DFT results

Q: What does MACE-MPA-0 (machine-learned potential) give for neutral Ga on the Sb site (Ga(Sb)) (site 1 of 2) in ordered GaP0.25As0.25Sb0.5 (P1, triclinic) (32-atom supercell, referenced to the pure elements)?
A: The E_form is 0.63 eV.

Task: estimate the PBEsol result for the (010) face of SrF2 (strontium fluoride) (Pnma, orthorhombic) (5.7 Å thin film).
Answer: EA 1.24 eV

Q: What does r²SCAN+D4 give for BiSbSe3 (R3m) (remark: doubtful: it includes the strain energy of another functional's geometry)?
A: The ΔEf is -0.35 eV atom⁻¹.

Q: What does PBE give for the (100) surface of Cu2Sb-type MnAlGe (P4/nmm) (3.8 Å film)?
A: The average DOS within approximately ±0.2 eV of the Fermi level is 0.785 states/eV per atom, the near-EF spin polarization is -41.57 % and the highest spin magnetic moment among all atomic sites is 2.924 μB.

Q: What does SevenNet-l3i5 (machine-learned potential) give for ordered PbS0.2Se0.8 (Immm, orthorhombic)?
A: The ΔEf is -0.56 eV atom⁻¹.

Task: estimate the r²SCAN+D3(BJ)-ATM result for O substituting for N (site 1 of 6) in YAl3In2N6 (P3m1) (1 in 24).
Answer: ΔE_sub -2.44 eV

Q: What does vdW-DF2 give for a neutral O vacancy (V(O)) (site 2 of 3) in θ-alumina (30-atom cell, Al-rich growth conditions) (remark: doubtful: it includes the strain energy of another functional's geometry)?
A: The E_form is 0.95 eV.

Q: What does PBE+D3 give for a sheet of B4N3P (R-3m) (1 layer) (remark: doubtful)?
A: The ionization potential is 5.83 eV.

Q: What does LDA give for a sheet of Pt3SSe5 (Cm) (1 layer) (remark: doubtful)?
A: The EA is 4.45 eV.

Task: estimate the PBE result for neutral vanadium on the W site in WVS4 (P-6m2, hexagonal) (24-atom supercell, referenced to the pure elements) (remark: doubtful: it includes the strain energy of another functional's geometry).
Answer: E_form -0.09 eV

Task: estimate the PBE result for a neutral Al vacancy (V(Al)) (site 5 of 5) in ordered W0.5Mo0.5Al5 (P312, trigonal) (36-atom supercell, referenced to the pure elements).
Answer: E_form 1.98 eV

Task: estimate the PBEsol result for ordered Cs0.5K0.5HF2 (I422, tetragonal).
Answer: mean high-frequency relative permittivity 2.039